First-principles data

At the PBEsol level, the (100) ordered Si₀.₅Sn₀.₅ surface [#5] (13.2 Å slab, dangling bonds saturated with H) shows an ionization energy of 4.6 eV.
At the LDA level, the (112̄0) B₄P₂AsSb surface [#160] (film 6.7 angstroms in thickness) shows an ionization energy of 5.3 eV.
At the r2SCAN level, the (110) PdCs₂S₂ surface [#36] (film 10.6 angstroms in thickness) shows an ionization energy of 2.1 eV.
At the vdW-DF-cx level, the (110) surface of CdZnS2 [I-42d] (7.9 Å film) shows an ionization energy of 5.9 eV.
According to r2SCAN, the (100) AgYS₂ surface [#10] (film 19.4 angstroms in thickness) has an ionization energy of 5.2 eV.
At the HSE06 level, the (112̄0) NbFrF₆ surface [#148] (film 4.1 angstroms in thickness) shows an ionization energy of 10.9 eV.
According to HSE06, the (112̄0) NiRuSrO₆ surface [#149] (film 10.0 angstroms in thickness) has an ionization energy of 7.0 eV.
According to r2SCAN, the (112̄0) MnSrF₆ surface [#166] (film 3.6 angstroms in thickness) has an ionization energy of 8.8 eV.